Crystal, Symmetry, Theory, Result
BaPd2AgIn4, R-3m, DFT (r2SCAN), Ba 5d partial density of states at the Fermi level per eV per Ba atom 0.57; Pd 4d partial density of states at the Fermi level per eV per Pd atom 0.23; Ag 4d partial density of states at the Fermi level per eV per Ag atom 0.058; In 5s partial density of states at the Fermi level per eV per In atom 0.055; In 5p partial density of states at the Fermi level per eV per In atom 0.44
La2MgZn2, Cmmm, DFT (r2SCAN), La 5d partial density of states at the Fermi level per eV per La atom 1.52; La 4f partial density of states at the Fermi level per eV per La atom 0.15; Zn 3d partial density of states at the Fermi level per eV per Zn atom 0.015
Hf6PdTe2, P-62m, DFT (r2SCAN), Hf 5d partial density of states at the Fermi level per eV per Hf atom 0.60; Pd 4d partial density of states at the Fermi level per eV per Pd atom 0.16; Te 5s partial density of states at the Fermi level per eV per Te atom 0.011; Te 5p partial density of states at the Fermi level per eV per Te atom 0.040
La2Pd4Pt2P, I4/mmm, DFT (r2SCAN), La 5d partial density of states at the Fermi level per eV per La atom 0.31; La 4f partial density of states at the Fermi level per eV per La atom 0.039; Pd 4d partial density of states at the Fermi level per eV per Pd atom 0.12; Pt 5d partial density of states at the Fermi level per eV per Pt atom 0.14; P 3p partial density of states at the Fermi level per eV per P atom 0.16